Within harmonic transition-state theory on rev-vdW-DF2, Ta(CH$_3$O)$_5$* dissociation to Ta(CH$_3$O)$_4$* + CH$_3$O* on TaSi$_2$(10$\bar{1}$2)-Si (remark: this method missed its lab check on barriers) is found to have a 200 °C forward rate constant, log10(k/s⁻¹) of 11.7, a 300 °C forward rate constant, log10(k/s⁻¹) of 11.7, a 400 °C forward rate constant, log10(k/s⁻¹) of 11.7, a log10 of the site-normalized backward rate constant in s⁻¹ at unit coverages, 300 °C of 2.5 and a log₁₀ of the surface reaction probability per collision from the gas phase at 300 °C of 0.0.

Within harmonic transition-state theory on RPBE//rev-vdW-DF2, the reaction chd* → cyclo[CH2CHCHCHCHCH]* + H* on Si-terminated tetragonal WSi2(112) (chd: 1,3-cyclohexadiene) is found to have a 200 °C forward rate constant, log10(k/s⁻¹) of 2.5, a 300 °C forward rate constant, log10(k/s⁻¹) of 4.6, a 400 °C forward rate constant, log10(k/s⁻¹) of 6.0, a log10 of the site-normalized backward rate constant in s⁻¹ at unit coverages, 300 °C of 4.7 and a log₁₀ of the surface reaction probability per collision from the gas phase at 300 °C of -5.8.

the reaction Co(CH3N(CH2)CH2CH2N(CH3)CH3)* → Co* + CH3N(CH2)CH2CH2N(CH3)CH3* on Si-terminated CoSi2(111) was studied in harmonic transition-state theory on rev-vdW-DF2 (remark: this method missed its lab check on barriers), where its 200 °C forward rate constant, log10(k/s⁻¹) equals 3.3, its 300 °C forward rate constant, log10(k/s⁻¹) equals 5.0, its 400 °C forward rate constant, log10(k/s⁻¹) equals 6.2 and its log10 of the site-normalized backward rate constant in s⁻¹ at unit coverages, 300 °C equals 8.1.

HCl(a) → Cl(a) + H(a) on the Rh(111) surface predosed with iodine to a coverage of 6.0 atoms/nm² (1.01 nm² cell) was studied in harmonic transition-state theory on RPBE//rev-vdW-DF2 (remark: the reactant is unbound in this method, so this means little), where its 200 °C forward rate constant, log10(k/s⁻¹) equals 8.7, its 300 °C forward rate constant, log10(k/s⁻¹) equals 9.2 and its 400 °C forward rate constant, log10(k/s⁻¹) equals 9.6.

Within harmonic transition-state theory on RPBE//rev-vdW-DF2, dissociation of adsorbed SiF$_3$ into adsorbed SiF$_2$ and an adsorbed F atom on Si-terminated PtSi(011) (axes b < a < c) is found to have a 200 °C forward rate constant, log10(k/s⁻¹) of 3.0, a 300 °C forward rate constant, log10(k/s⁻¹) of 4.7, a 400 °C forward rate constant, log10(k/s⁻¹) of 5.8 and a log10 of the site-normalized backward rate constant in s⁻¹ at unit coverages, 300 °C of 4.8.

Within harmonic transition-state theory on optB88-vdW//rev-vdW-DF2, SiH$_2$CH$_3$(ads) → SiHCH$_3$(ads) + H(ads) on the Cu(111) surface (remark: the same calculation in rev-vdW-DF2 missed its lab check on barriers) is found to have a 200 °C forward rate constant, log10(k/s⁻¹) of 9.7, a 300 °C forward rate constant, log10(k/s⁻¹) of 10.3, a 400 °C forward rate constant, log10(k/s⁻¹) of 10.7 and a log10 of the site-normalized backward rate constant in s⁻¹ at unit coverages, 300 °C of 11.0.

Within harmonic transition-state theory on RPBE//rev-vdW-DF2, loss of a C atom from COH* to the Al/Sc-terminated Al$_3$Sc(111) surface, leaving OH* + C* (remark: no saddle, as the path falls straight to the products) is found to have a 200 °C forward rate constant, log10(k/s⁻¹) of 6.7, a 300 °C forward rate constant, log10(k/s⁻¹) of 7.8 and a 400 °C forward rate constant, log10(k/s⁻¹) of 8.6.

the dissociation of SiHN(C(CH$_3$)(NCH$_3$))(CH$_3$)* into Me-amd* and SiH* on Ni/Si-terminated NiSi(111) (Me-amd: N,N'-dimethylacetamidinate) was studied in harmonic transition-state theory on RPBE//rev-vdW-DF2 (remark: the surface itself rearranges; the saddle has no imaginary mode on a rigid slab), where its 200 °C forward rate constant, log10(k/s⁻¹) equals 13.0, its 300 °C forward rate constant, log10(k/s⁻¹) equals 13.1 and its 400 °C forward rate constant, log10(k/s⁻¹) equals 13.1.

Within harmonic transition-state theory on optB88-vdW//rev-vdW-DF2, the reaction Al(N(CH3)2)3* + RuF5* → Al(N(CH3)2)3F* + RuF4* on Al-terminated RuAl(100) (remark: the same calculation in rev-vdW-DF2 missed its lab check on barriers; the saddle has no imaginary mode on a rigid slab; further bonds break past the saddle) is found to have a lg(k$_f$/s⁻¹) at 200 °C, site-normalised, unit coverages of 11.6, a lg(k$_f$/s⁻¹) at 300 °C, site-normalised, unit coverages of 11.7, a lg(k$_f$/s⁻¹) at 400 °C, site-normalised, unit coverages of 11.9 and a log10 of the site-normalized backward rate constant in s⁻¹ at unit coverages, 300 °C of -5.5.

N–Si bond scission of SiN* to N* + Si* over the Al/Co termination of CoAl(110) was studied in harmonic transition-state theory on rev-vdW-DF2 (remark: this method missed its lab check on barriers), where its 200 °C forward rate constant, log10(k/s⁻¹) equals 4.9, its 300 °C forward rate constant, log10(k/s⁻¹) equals 6.3, its 400 °C forward rate constant, log10(k/s⁻¹) equals 7.2 and its log10 of the site-normalized backward rate constant in s⁻¹ at unit coverages, 300 °C equals 5.2.

the elementary step SiF$_2$* → SiF* + F* over the silicon-terminated (021) facet of C49-phase TiSi$_2$ (axis convention a < c < b) was studied in harmonic transition-state theory on r2SCAN+rVV10//rev-vdW-DF2 (remark: the same calculation in rev-vdW-DF2 missed its lab check on barriers), where its 200 °C forward rate constant, log10(k/s⁻¹) equals 2.9, its 300 °C forward rate constant, log10(k/s⁻¹) equals 4.6, its 400 °C forward rate constant, log10(k/s⁻¹) equals 5.9, its log10 of the site-normalized backward rate constant in s⁻¹ at unit coverages, 300 °C equals 3.8 and its log₁₀ of the surface reaction probability per collision from the gas phase at 300 °C equals 0.0.

Within harmonic transition-state theory on r2SCAN+rVV10//rev-vdW-DF2, Al(CH$_3$)$_3$Cl* → Al(CH$_3$)$_2$Cl* + CH$_3$* on Co(0001) (remark: the same calculation in rev-vdW-DF2 missed its lab check on barriers; a bond is so stretched that an adsorbate may be little more than its pieces; a reactant or product has no intact minimum) is found to have a 200 °C forward rate constant, log10(k/s⁻¹) of 11.3, a 300 °C forward rate constant, log10(k/s⁻¹) of 11.5 and a 400 °C forward rate constant, log10(k/s⁻¹) of 11.6.

Within harmonic transition-state theory on RPBE//rev-vdW-DF2, the reaction Ni(CH$_3$CH(CH$_2$)NC(CH$_3$)NCH(CH$_3$)CH$_3$)* → Ni* + CH$_3$CH(CH$_2$)NC(CH$_3$)NCH(CH$_3$)CH$_3$* on Al/Ni-terminated NiAl(110) (remark: the saddle has no imaginary mode on a rigid slab) is found to have a 200 °C forward rate constant, log10(k/s⁻¹) of 4.8, a 300 °C forward rate constant, log10(k/s⁻¹) of 6.1, a 400 °C forward rate constant, log10(k/s⁻¹) of 7.1 and a log10 of the site-normalized backward rate constant in s⁻¹ at unit coverages, 300 °C of 8.9.

the reaction CHCCCHCC* → CCCHCC* + CH* on Ru(10-11) was studied in harmonic transition-state theory on optB88-vdW//rev-vdW-DF2 (remark: the same calculation in rev-vdW-DF2 missed its lab check on barriers; no saddle, as the path falls straight to the products), where its 200 °C forward rate constant, log10(k/s⁻¹) equals 1.4, its 300 °C forward rate constant, log10(k/s⁻¹) equals 3.4, its 400 °C forward rate constant, log10(k/s⁻¹) equals 4.8 and its log10 of the site-normalized backward rate constant in s⁻¹ at unit coverages, 300 °C equals -0.8.

Within harmonic transition-state theory on r2SCAN+rVV10//rev-vdW-DF2, the reaction Rh(acac)* + H* → Rh* + Hacac* on Si-terminated MnP-type RhSi(011) (axes b < a < c) (Hacac: acetylacetone (enol), acac: acetylacetonate) (remark: the same calculation in rev-vdW-DF2 missed its lab check on barriers; the saddle is only one stage's, and another may be higher; the barrier may be far too high, as the path may not begin at the reactant's lowest pose; DFT didn't follow the whole path) is found to have a lg(k$_f$/s⁻¹) at 200 °C, site-normalised, unit coverages of -5.5, a lg(k$_f$/s⁻¹) at 300 °C, site-normalised, unit coverages of -2.0, a lg(k$_f$/s⁻¹) at 400 °C, site-normalised, unit coverages of 0.5 and a log10 of the site-normalized backward rate constant in s⁻¹ at unit coverages, 300 °C of 11.1.

Within harmonic transition-state theory on rev-vdW-DF2, the elementary step Ta(NH)Br$_4$* → TaNBr$_4$* + H* on the N-terminated (10$\bar{1}$1) surface of ε-phase TaN (remark: this method missed its lab check on barriers) is found to have a 200 °C forward rate constant, log10(k/s⁻¹) of 4.2, a 300 °C forward rate constant, log10(k/s⁻¹) of 5.8, a 400 °C forward rate constant, log10(k/s⁻¹) of 6.9 and a log10 of the site-normalized backward rate constant in s⁻¹ at unit coverages, 300 °C of -2.8.